Computed values

Crystal, Space group, Case, Theory, Remark, Energy measured from that of the Pm ordering with an unlike-pair fraction of 44% [meV atom⁻¹]
As2 In3 P1, #6, "Pm ordering, 50% unlike pairs", MS0, doubtful: it includes the strain energy of another functional's geometry, 0.016